According to r²SCAN+rVV10, the reaction C4H11O3Si* + H* → C4H10 + H2O3Si* at a full inhibitor layer of butyltrihydroxysilane (bound by Si(nBu)(OH)3 → SiC4H11O3* + H*; 2.8 per nm²) on methylated a-SiO₂ representing SiOCH, with surface densities of 2.8 nm⁻² for Si-CH₃ and 1.4 nm⁻² for OH (in-plane cell area 1.45 nm²) (remark: this method missed its lab check on layers' densities and losses; one patch of a glass that a learned potential made; the slab may have a lower form) has an activation barrier of 2.52 eV, a reaction energy (to the adsorbed products) of -0.89 eV, a reaction energy (to the separated products) of -0.46 eV and a desorption energy of the gaseous product of 0.43 eV.
According to rev-vdW-DF2//r²SCAN+rVV10, the reaction Cl* + MoO2Cl2 → MoO2Cl3* (bound by one of its O in the place of that Cl) on Cl-passivated Si(100)-2×1 with each dimer atom bonded to one Cl (in-plane cell area 1.18 nm²) (remark: r2SCAN+rVV10 missed its lab check on barriers) has an activation barrier (from the adsorbed state) of 0.51 eV and a transition-state energy (relative to the separated reactants) of 0.25 eV.